Zr6WRh5 (Immm); r²SCAN; states at the Fermi level per eV per atom of its element (Zr 4d): 0.65; states at the Fermi level per eV per atom of its element (W 5d): 0.35; states at the Fermi level per eV per atom of its element (Rh 4d): 0.65
BaCuAl (Pnma); r²SCAN; states at the Fermi level per eV per atom of its element (Ba 5d): 0.27; states at the Fermi level per eV per atom of its element (Cu 3d): 0.031; states at the Fermi level per eV per atom of its element (Al 3p): 0.14
thulium molybdenum silicide (Tm2Mo3Si4) (P21/c, #14); r²SCAN; states at the Fermi level per eV per atom of its element (Tm 5d): 0.18; states at the Fermi level per eV per atom of its element (Mo 4d): 0.63; states at the Fermi level per eV per atom of its element (Si 3p): 0.065
Sc4Ge2C (I4/mmm); r²SCAN; states at the Fermi level per eV per atom of its element (Sc 3d): 0.11; states at the Fermi level per eV per atom of its element (Ge 4s): 0.002; states at the Fermi level per eV per atom of its element (Ge 4p): 0.040; states at the Fermi level per eV per atom of its element (C 2p): 0.015
Sc8Co2Ag intermetallic (Imm2, #44); r²SCAN; states at the Fermi level per eV per atom of its element (Sc 3d): 0.55; states at the Fermi level per eV per atom of its element (Co 3d): 0.22; states at the Fermi level per eV per atom of its element (Ag 4d): 0.037
Ca2PtGa3 (Cm); r²SCAN; states at the Fermi level per eV per atom of its element (Ca 3d): 0.27; states at the Fermi level per eV per atom of its element (Pt 5d): 0.19; states at the Fermi level per eV per atom of its element (Ga 4s): 0.036; states at the Fermi level per eV per atom of its element (Ga 4p): 0.29
Ba2Zr6O13 (C2/m); r²SCAN; states at the Fermi level per eV per atom of its element (Ba 5d): 0.030; states at the Fermi level per eV per atom of its element (Zr 4d): 0.21; states at the Fermi level per eV per atom of its element (O 2p): 0.016
cesium manganese chloride (Cs2Mn2Cl7) (Cmmm, #65); r²SCAN+U+rVV10; states at the Fermi level per eV per atom of its element (Mn 3d): 0.14; states at the Fermi level per eV per atom of its element (Cl 3p): 0.068
BaZnGa3 intermetallic (I-4m2, #119); r²SCAN; states at the Fermi level per eV per atom of its element (Ba 5d): 0.36; states at the Fermi level per eV per atom of its element (Zn 3d): 0.013; states at the Fermi level per eV per atom of its element (Ga 4s): 0.027; states at the Fermi level per eV per atom of its element (Ga 4p): 0.34
NiRhIrPd intermetallic (P4mm, #99); r²SCAN; states at the Fermi level per eV per atom of its element (Ni 3d): 0.96; states at the Fermi level per eV per atom of its element (Rh 4d): 1.10; states at the Fermi level per eV per atom of its element (Ir 5d): 1.03; states at the Fermi level per eV per atom of its element (Pd 4d): 0.66
Ba2GaSb2 (Ibam); r²SCAN+rVV10; states at the Fermi level per eV per atom of its element (Ba 5d): 0.41; states at the Fermi level per eV per atom of its element (Ga 4s): 0.28; states at the Fermi level per eV per atom of its element (Ga 4p): 0.075; states at the Fermi level per eV per atom of its element (Sb 5s): 0.009; states at the Fermi level per eV per atom of its element (Sb 5p): 0.29
U2SbN2 (I4/mmm); r²SCAN; states at the Fermi level per eV per atom of its element (U 6d): 0.096; states at the Fermi level per eV per atom of its element (U 5f): 0.98; states at the Fermi level per eV per atom of its element (Sb 5s): 0.004; states at the Fermi level per eV per atom of its element (Sb 5p): 0.13; states at the Fermi level per eV per atom of its element (N 2p): 0.019